Simulation summary

CaLaSe2 in I41/amd, (001) surface, 8.9 Å film by PET-OMAD-S (machine-learned potential) → surface energy γ 0.43 J/m²